Computed values

Formula & Space group & Functional & Result \\
\hline
orthorhombic VPdPt & No. 63 & r²SCAN & maximum spin moment within an atomic sphere 1.36 μB \\
tetragonal V$_5$Cu$_4$Si$_4$ & No. 87 & r²SCAN & maximum spin moment within an atomic sphere 0.42 μB \\
monoclinic Y$_2$CoNi & No. 11 & r²SCAN & maximum spin moment within an atomic sphere 1.35 μB \\
orthorhombic K$_2$NiVSe$_4$ & No. 70 & r²SCAN+rVV10 & maximum spin moment within an atomic sphere 0.77 μB \\
orthorhombic C$_3$H$_9$F$_6$N$_3$O$_2$V$_2$ & No. 17 & r²SCAN+U+rVV10 & maximum spin moment within an atomic sphere 0.73 μB; min E(other magnetic orders) − min E(altermagnetic orders) -8.8 meV per magnetic atom \\
Sr2ZnRhO6 & P21/c & r²SCAN & maximum spin moment within an atomic sphere 1.24 μB; min E(other magnetic orders) − min E(altermagnetic orders) -1.6 meV per magnetic atom \\
EuBi2O4I & P4/mmm & r²SCAN & maximum spin moment within an atomic sphere 6.01 μB \\
orthorhombic CoRh$_2$TeO$_8$ & No. 65 & r²SCAN+U & maximum spin moment within an atomic sphere 2.78 μB \\
triclinic MnAu$_4$Zn$_7$ & No. 2 & r²SCAN & maximum spin moment within an atomic sphere 3.88 μB \\
L10 VPt & - & r²SCAN & maximum spin moment within an atomic sphere 1.10 μB \\
tetragonal V$_2$Co$_2$Ir$_2$ZnAl & No. 115 & r²SCAN & maximum spin moment within an atomic sphere 1.63 μB; avg. spin splitting (VBM − 1 eV to VBM) 0.049 eV; splitting between spin-up and spin-down bands averaged over the bottom 1 eV of empty states 0.039 eV; maximal spin polarization P of the charge current 7 %; min E(other magnetic orders) − min E(altermagnetic orders) 0.6 meV per magnetic atom \\
hexagonal Mn$_4$GaSiC$_2$ & No. 187 & r²SCAN & maximum spin moment within an atomic sphere 2.22 μB; avg. spin splitting (VBM − 1 eV to VBM) 0.025 eV; splitting between spin-up and spin-down bands averaged over the bottom 1 eV of empty states 0.020 eV; maximal spin polarization P of the charge current 0.0 % \\
tetragonal Sc$_5$Co$_2$Sn & No. 140 & r²SCAN & maximum spin moment within an atomic sphere 1.04 μB; min E(other magnetic orders) − min E(altermagnetic orders) -18 meV per magnetic atom \\
trigonal NiGaTeO$_6$ & No. 163 & r²SCAN+U & maximum spin moment within an atomic sphere 1.77 μB; min E(other magnetic orders) − min E(altermagnetic orders) -96 meV per magnetic atom \\
tetragonal AgNi$_2$F$_6$ & No. 136 & r²SCAN+U & maximum spin moment within an atomic sphere 1.73 μB; avg. spin splitting (VBM − 1 eV to VBM) 0.034 eV; splitting between spin-up and spin-down bands averaged over the bottom 1 eV of empty states 0.14 eV; min E(other magnetic orders) − min E(altermagnetic orders) 3.4 meV per magnetic atom \\
Na2TlNiO4 & P2/m & r²SCAN+U & maximum spin moment within an atomic sphere 1.12 μB \\
monoclinic MgCo$_4$O$_8$ & No. 12 & r²SCAN+U & maximum spin moment within an atomic sphere 1.00 μB; min E(other magnetic orders) − min E(altermagnetic orders) -0.3 meV per magnetic atom \\
monoclinic VPd$_4$Pt & No. 10 & r²SCAN & maximum spin moment within an atomic sphere 1.62 μB \\
tetragonal Hf$_2$VAuC & No. 123 & r²SCAN & maximum spin moment within an atomic sphere 1.20 μB \\
monoclinic Mn$_2$Pd$_4$Cu$_3$ & No. 12 & r²SCAN & maximum spin moment within an atomic sphere 4.08 μB \\
orthorhombic TaV$_5$S$_2$ & No. 71 & r²SCAN & maximum spin moment within an atomic sphere 0.35 μB \\
FeRu2Rh9 & P4/mmm & r²SCAN & maximum spin moment within an atomic sphere 3.39 μB \\
cubic NbCoNiIn & No. 216 & r²SCAN & maximum spin moment within an atomic sphere 1.58 μB \\
hexagonal Ti$_2$NbZn$_6$ & No. 191 & r²SCAN & maximum spin moment within an atomic sphere 0.48 μB \\
triclinic C$_{22}$H$_{12}$MnO$_8$ & No. 2 & r²SCAN+rVV10 & maximum spin moment within an atomic sphere 4.21 μB \\
orthorhombic VTe$_5$ & No. 63 & r²SCAN+rVV10 & maximum spin moment within an atomic sphere 1.61 μB \\
tetragonal Nb$_5$VSn$_2$ & No. 115 & r²SCAN & maximum spin moment within an atomic sphere 1.57 μB \\
monoclinic Al$_3$CrO$_6$ & No. 7 & r²SCAN+U & maximum spin moment within an atomic sphere 2.42 μB; min E(other magnetic orders) − min E(altermagnetic orders) -8.6 meV per magnetic atom \\
monoclinic Tl$_3$Pu$_2$SnTe$_6$ & No. 12 & r²SCAN+rVV10 & maximum spin moment within an atomic sphere 4.81 μB \\
orthorhombic TlZnVF$_6$ & No. 74 & r²SCAN+U & maximum spin moment within an atomic sphere 1.52 μB; avg. spin splitting (VBM − 1 eV to VBM) 0.012 eV; splitting between spin-up and spin-down bands averaged over the bottom 1 eV of empty states 0.015 eV; min E(other magnetic orders) − min E(altermagnetic orders) 0.0 meV per magnetic atom \\
monoclinic BiRuO$_4$ & No. 14 & r²SCAN & maximum spin moment within an atomic sphere 1.26 μB; min E(other magnetic orders) − min E(altermagnetic orders) -8.8 meV per magnetic atom \\
Mg5MnAg6 & Immm & r²SCAN & maximum spin moment within an atomic sphere 4.30 μB \\